[PBEsol] Hf2ZrVN4 (space group P-6m2), on the lattice of Hf2ZrTiN4: resistivity from phonons at 300 K (in the basal plane) = 142.4 μΩ cm, resistivity from phonons at 300 K (along c) = 50.96 μΩ cm, electron-phonon coupling constant λ = 1.093, electrons' mean free path at 300 K = 1.641 nm
[r2SCAN] CaLaIr (space group I4mm), on the lattice of CaLaNi: resistivity from phonons at 300 K (in the basal plane) = 23.41 μΩ cm, resistivity from phonons at 300 K (along c) = 75.74 μΩ cm, electron-phonon coupling constant λ = 0.250, electrons' mean free path at 300 K = 13.47 nm